Computed values

PBEsol+DMFT run on monoclinic Co₃NiSe₄S₄ [C2/m] finished: largest long-lived d-shell local moment in the paramagnetic state = 0.101 μ_B, largest instantaneous d-electron local moment = 1.362 μ_B, quasiparticle mass renormalisation = 1.140
PBEsol+DMFT run on triclinic InCrBF₆ [P1] finished: largest long-lived d-shell local moment in the paramagnetic state = 3.903 μ_B, largest instantaneous d-electron local moment = 3.932 μ_B
PBEsol+DMFT run on Ni2As [Fm-3m], (111) surface, 6.2 Å film finished: largest long-lived d-shell local moment in the paramagnetic state = 0.079 μ_B, largest instantaneous d-electron local moment = 1.012 μ_B, quasiparticle mass renormalisation = 1.355
PBEsol+DMFT run on tetragonal Sr₂CuO₂Cl₂ [I4/mmm], sulfur substituting for chlorine, 1 out of 10 finished: largest long-lived d-shell local moment in the paramagnetic state = 0.672 μ_B, largest instantaneous d-electron local moment = 0.944 μ_B
PBEsol+DMFT run on hexagonal TaMo₃S₆Se₂ [P6̄m2], chlorine substituting for selenium, 1 out of 8 finished: largest long-lived d-shell local moment in the paramagnetic state = 0.054 μ_B, largest instantaneous d-electron local moment = 1.739 μ_B
PBEsol+DMFT run on MgTl2CoF6 [Fm-3m] finished: largest long-lived d-shell local moment in the paramagnetic state = 2.929 μ_B, largest instantaneous d-electron local moment = 2.941 μ_B
PBEsol+DMFT run on tetragonal HfFeIr₂Co₂Ga₂ [P4̄m2], neutral missing hafnium atom, supercell of 32 atoms finished: largest long-lived d-shell local moment in the paramagnetic state = 2.545 μ_B, largest instantaneous d-electron local moment = 2.766 μ_B
PBEsol+DMFT run on cubic Sr₂NiSbO₆ [Fm3̄m] finished: largest long-lived d-shell local moment in the paramagnetic state = 0.631 μ_B, largest instantaneous d-electron local moment = 1.365 μ_B, quasiparticle mass renormalisation = 2.340